compound & symmetry & theory & Bader partial charge averaged over Tl sites [e] & Bader partial charge averaged over Y sites [e] & Bader partial charge averaged over Sn sites [e] & Bader partial charge averaged over Cl sites [e] \\
\hline
Sn$_2$YTlCl$_8$ & P$\bar{1}$, #2 & r2SCAN+rVV10 & 0.78 & 2.19 & 1.35 & -0.71 \\